First-principles data

We ran r2SCAN+rVV10 on AcHgO6I (P312, #149) ((10-10) in-plane biaxial strain of +2%) and found that its E_strained − E_unstrained is 4.307 meV per atom and its mean biaxial stress (tension positive) is 2.206 GPa.
When BaZrO3 (I4/mcm, #140) ((001) in-plane biaxial strain of -3%) is calculated with PET-OMat-S+D3(BJ) (machine-learned potential), the E_strained − E_unstrained is 24.53 meV per atom and the mean biaxial stress (tension positive) is -9.095 GPa.
We ran SevenNet-l3i5 (machine-learned potential) on Ba2Sn3O8 (C2/m, #12) (+1.5% (001) biaxial strain, out-of-plane dimension fixed) and found that its E_strained − E_unstrained is 4.570 meV per atom and its mean biaxial stress (tension positive) is 2.801 GPa.
When Y2CBr2 (R-3m, #166) (+2.4% [11-20]/[0001] shear strain) is calculated with r2SCAN+D3(BJ), the E_strained − E_unstrained is 0.402 meV per atom and the shearing stress is 0.226 GPa.